First-principles data

1. FeCo<sub>5</sub>Al<sub>2</sub> (I4/mmm, #139): DFT (PBEsol) volumetric mass density 7.593 g/cm^3, average nearest-neighbor distance ⟨d<sub>NN</sub>⟩ 2.418 Å, unit-cell parameter a 3.953 Å, c lattice constant 11.32 Å, ⟨d⟩ from the Al site to its 8 NNs 2.457 Å
2. HfTaW<sub>2</sub>Si<sub>4</sub> (Pmmm, #47): r2SCAN meta-GGA volumetric mass density 11.41 g/cm^3, average nearest-neighbor distance ⟨d<sub>NN</sub>⟩ 2.581 Å, unit-cell parameter a 3.392 Å, cell parameter along the b axis 4.593 Å, c lattice constant 7.840 Å, ⟨d⟩ from the Ta site to its 4 NNs 2.558 Å
3. Lu<sub>5</sub>CSe<sub>4</sub> (I4/m, #87): r2SCAN meta-GGA volumetric mass density 9.585 g/cm^3, average nearest-neighbor distance ⟨d<sub>NN</sub>⟩ 2.572 Å, unit-cell parameter a 8.722 Å, c lattice constant 5.478 Å, ⟨d⟩ from the Lu site to its 6 NNs 2.769 Å
4. BaSrPt (P4/nmm): DFT (PBEsol) volumetric mass density 7.075 g/cm^3, unit-cell parameter a 4.980 Å, ⟨d⟩ from the Sr site to its 4 NNs 3.112 Å
5. Ba<sub>4</sub>YBiO<sub>8</sub> (Cmmm, #65): HSE06 hybrid DFT volumetric mass density 6.568 g/cm^3, average nearest-neighbor distance ⟨d<sub>NN</sub>⟩ 2.251 Å, unit-cell parameter a 6.042 Å, cell parameter along the b axis 13.46 Å, c lattice constant 6.064 Å, ⟨d⟩ from the Bi site to its 6 NNs 2.087 Å
6. Rb<sub>2</sub>CsNbO<sub>4</sub> (Aem2, #39): DFT (PBEsol) volumetric mass density 3.874 g/cm^3, average nearest-neighbor distance ⟨d<sub>NN</sub>⟩ 2.209 Å, unit-cell parameter a 8.320 Å, cell parameter along the b axis 8.343 Å, c lattice constant 11.38 Å
7. IrNi<sub>3</sub>Au<sub>6</sub>Al<sub>2</sub> (P3m1, #156): r2SCAN meta-GGA volumetric mass density 13.99 g/cm^3, average nearest-neighbor distance ⟨d<sub>NN</sub>⟩ 2.528 Å, unit-cell parameter a 4.142 Å, c lattice constant 12.82 Å, average Au-site bond length (first coordination sphere) 3.042 Å
8. NbCrSi3C5 (P3m1): DFT (PBEsol) volumetric mass density 4.338 g/cm^3, average nearest-neighbor distance ⟨d<sub>NN</sub>⟩ 1.906 Å, unit-cell parameter a 3.114 Å, c lattice constant 13.18 Å, ⟨d⟩ from the Cr site to its 4 NNs 1.906 Å